DFT results

- LaYSbO2 [I4mm]: r²SCAN plasma energy 4.38 eV, rms electron group velocity at E_F 10.3 ×10⁵ m/s, ρλ 26.3 ×10⁻¹⁶ Ω m², lowest free-carrier plasma energy 0.36 eV, largest intraband plasma frequency 5.36 eV, resistivity–mean free path product along the best axis 17.6 ×10⁻¹⁶ Ω m²
- InBiO₄ [P2/c]: r²SCAN shear elastic modulus 59.2 GPa, Young's modulus 156 GPa, Poisson ratio (ν) 0.32, D_calc 8.22 g/cm3, hydrostatic bulk modulus 145 GPa, universal elastic anisotropy (A_U) 0.50
- Pt7Al2Sn [I4/mmm]: r²SCAN shortest Pt–Al distance 2.49 Å, shortest Pt–Pt bond length 2.85 Å, shortest Pt–Sn distance 2.85 Å
- BaCo₂P₂O₈ [P3̄]: HSE magnitude of the largest Co magnetic moment within atomic spheres 2.51 μ_B